amorphous Al2O3 with 7.2 F atoms/nm², F atom (in a molecule with no bond to the surface; bonded to Cl; one of 2 alike) of intact adsorbed ClF3, areal coverage of 0.90 per square nanometer by r2SCAN ΔSCF on r2SCAN+rVV10 geometries (remark: not checked against measurements; one small patch, and a learned potential made the glass; the surface is metastable, as it has a lower form; partly dissociated, with a bond stretched by over 18%; a bond of the surface opens; less sure, as electrons probably drifted into a level that the hole pulls down) => F 1s CLS (ref. F bonded to Cl in ClF3 gas, heavy-neighbour distance 1.71 Å) 1.66 eV, final-state (screening) part of the F 1s shift (relative to F bonded to Cl in gaseous ClF3, 1.71 Å from its heavy neighbour) -1.19 eV
pristine Si0.5Ge0.5(100) with tilted dimers in a p(2×2) arrangement, reaction SiH4 → SiH3* + H*, cell footprint 1.22 nm² by optB88-vdW//r2SCAN+rVV10 (remark: not checked against measurements; one random arrangement of the alloy) => reaction energy from the separated reactants to the adsorbed products -1.61 eV
OSG (SiCOH) with one methyl group per Si atom (modeled as Si22C22O33H66), one NH3 molecule, one amorphous cell, at the diffusion path's bottleneck, nearest atom 1.61 Å from its center in the gas-free matrix, minimum penetrant–matrix distance H–H 1.97 Å by rev-vdW-DF2 on r2SCAN+rVV10 geometries (remark: not checked against measurements; the glass is a bond-switching model; one of the path's saddles is unconfirmed, so the barrier may be too low; a lower path may be missing; the top is approximate, as no saddle converged) => Ea for permeation (highest transition state on the easiest route through the glass vs. the free gas) 0.05 eV, diffusion energy barrier ΔE_diff (top of the easiest pathway through the glass, with the lowest-energy site as zero) 0.43 eV
β-silicon nitride, defect pair of a silicon vacancy and oxygen in an interstitial position, charge -3, spin 1/2, about Cs symmetry, nucleus: O with 1 N at 1.33 Å, part of the defect and with the most spin by r2SCAN on HSE06 geometries => ¹⁷O quadrupole coupling constant 15.2 MHz, atomic spin population (Voronoi partitioning) 0.568 electrons